DFT results

zinc–oxygen bond breaking in Zn(OH)(H2O)2–OZn(OH)(H2O)2 on reaction with H2SO4 in water (cluster model of an oxide of indium, gallium, zinc or tin, for example IGZO or ITO), microsolvated by 3 additional H2O, c(preassociated etchant) = 1 mol/L, entering ligand first adds to the metal center | r2SCAN-D4/SMD//B3LYP-D4 (remark: this method missed its lab check; the metal has fewer neighbors than in many solids, so may react far more easily than its film; the metal may hold too few waters; ωB97M-V's barriers on metals are below measured ones; forms with a further bridge, which can be much lower, were left out) | activation free energy at 25 °C (largest rise from the reactants or any earlier minimum): 33.9 kJ/mol | log10 k (Eyring, per bond, k in s⁻¹, 25 °C, 1 M preassociated etchant): 6.9
Al2MgO4 spinel (Fd-3m), substitutional Cu on the Al site | DD-RSH-CAM (remark: this method missed its lab check) | lower end of the stable charge-state range: -2 e
cyclo[CH2CH2CH2CH2CH2] adsorbed on Si-terminated tetragonal MoSi2(112) | RPBE//rev-vdW-DF2 (remark: the same calculation in rev-vdW-DF2 missed its lab check) | binding energy to the surface (negative if bound): 0.22 eV | formation energy relative to CH4(g) and H2(g): 4.32 eV
Si dangling bond back-bonded to three Si atoms near the Al2O3/Si(001) interface, 0.5 Å into the Si from interface 2, the lower (001) face of Si against Al2O3, total charge 0, reaction: Si-H → bare Si + H in a nearby bond | HSE06 + transition-state theory with a kT/h prefactor (remark: one path at one site in one model; this method missed its lab check) | log10 of the ZPE-corrected forward rate constant in s⁻¹ at 125 °C: -17.2 | log10 of the ZPE-corrected forward rate constant in s⁻¹ at 400 °C: -4.7 | common logarithm of the zero-point-corrected back-reaction rate in s⁻¹ at 125 °C: 4.3 | common logarithm of the zero-point-corrected back-reaction rate in s⁻¹ at 400 °C: 8.1
fcc Cu Σ5 (310)[001] symmetric tilt grain boundary with S segregant, solute in place of Cu, solute density per area 2.47 nm⁻² | LAK + Landauer transport (remark: the same calculation in r2SCAN missed its lab check on pure metals' clean boundaries) | change in specific resistance relative to the clean grain boundary: 0.317 fΩ m² | specific resistance: 0.474 fΩ m² | average probability of electron reflection: 35.1 % | Landauer conductance divided by cross-sectional area: 0.7409 ×10¹⁵ S/m²
amorphous InGaZnO_x (In/Ga/Zn molar ratio 1/1/4), Zn atom (bonded to 4 O at 2.02 to 2.11 Å), defect-free, melt-quenched sample 4 | LAK on r2SCAN geometries (remark: such values missed their lab check; a learned potential made the glass) | C_Q (e²qQ/h) of ⁶⁷Zn: 25.4 MHz
Al(CH3)3 adsorbed on the bare GaP(110) surface, molecularly adsorbed at 0.80 per nm² | RPBE-D3//r2SCAN+rVV10 (remark: the same calculation in r2SCAN+rVV10 missed its lab check; counts from the monomer, though the vapour can be largely dimers) | ΔE_ads (negative means binding): -1.14 eV
Mo5Ge3 (I4/mcm), r2SCAN-relaxed structure | PBEsol + Boltzmann transport with a constant mean free path (remark: not checked against measurements) | orbital magnetoresistance with the field perpendicular to the current (three-axis average, field × mean free path = 100 T nm): 2.8 % | orbital magnetoresistance with the field perpendicular to the current (three-axis average, field × mean free path = 1000 T nm): 63 % | longitudinal orbital magnetoresistance Δρ/ρ at Bℓ = 100 T nm, averaged over three axes: 1.6 % | longitudinal orbital magnetoresistance Δρ/ρ at Bℓ = 1000 T nm, averaged over three axes: 24 %
hydrogen-passivated silicon (001) 2×1 surface at −3.0% strain parallel to the surface, reaction Si3H8(g) + H* → SiH3* + Si2H6(g) (exchange with a surface group; the molecule's Si atom gives one of its own H atoms to the leaving group, and takes the surface's) at a surface Si atom, A = 2.22 nm² per surface cell | transition-state theory on ωB97M-V//r2SCAN+rVV10 with a CCSD(T) cluster correction (remark: not checked against measurements; a higher saddle may lie on the way; a lower path may exist) | decadic logarithm of the rate per available site in 1/s, from the gas phase over the barrier, at 1 Torr and 400 °C: -10.5 | decadic logarithm of the rate per available site in 1/s, from the gas phase over the barrier, at 1 Torr and 600 °C: -7.7 | decadic logarithm of the rate per available site in 1/s, from the gas phase over the barrier, at 1 Torr and 800 °C: -5.9 | decadic logarithm of the rate per available site in 1/s, from the gas phase over the barrier, at 1 Torr and 1000 °C: -4.6 | common logarithm of the rate constant in s⁻¹ for the adsorbed reactant to cross the barrier at 400 °C: -2.3 | common logarithm of the rate constant in s⁻¹ for the adsorbed reactant to cross the barrier at 600 °C: 1.3
m-HfO2, substitutional C on the O site complexed with substitutional Zr on the Hf site, charge +4, at a 3-fold site of O, C1 symmetry, local vibrational mode: the 2nd highest of 3, mainly a stretch of O-C | DFT-r2SCAN (remark: its lab check passed, but had no case like this) | harmonic frequency: 1184 cm^-1 | harmonic wavenumber ν̃ with the defect's carbon-12 atom replaced by carbon-13: 1153 cm^-1 | harmonic wavenumber after ¹⁶O → ¹⁸O isotopic substitution of one oxygen atom 1.32 Å from the defect's carbon: 1166 cm^-1
β-Ga2O3 (C2/m), Pd interstitial, in the most stable geometry along its diffusion pathway | DFT-PBEsol (remark: not checked against measurements) | lowest principal value of the force dipole tensor at defect charge q = 0 (positive when it dilates the crystal): 13.1 eV | middle principal value of the elastic dipole tensor Pij at q = 0 (positive = expands the crystal): 19.9 eV | largest principal value of the elastic dipole tensor in charge state 0 (positive for lattice expansion): 21.8 eV
Os (P63/mmc), neutral Os vacancy | r2SCAN+rVV10 on rescaled r2SCAN geometries (remark: not checked against measurements) | formation energy E_f: 3.50 eV